HSE06 run on diamond cubic elemental silicon in Fd3̄m, hydrogen-iron pair (Hᵢ–Feᵢ), charge +2, spin 3/2, about Cs symmetry, nucleus: Si with 1 H at 1.59 Å, 3 Si at 2.34 to 2.41 Å and 1 Fe at 2.47 Å, 2.47 Å from the atom with the most spin (remark: rough, as it's sensitive to the k-mesh; the isotropic part lacks core polarization) finished: isotropic hyperfine interaction with the ²⁹Si nucleus = -6.13 MHz, axial component b of the ²⁹Si hyperfine tensor (A∥ = a + 2b) = -3.08 MHz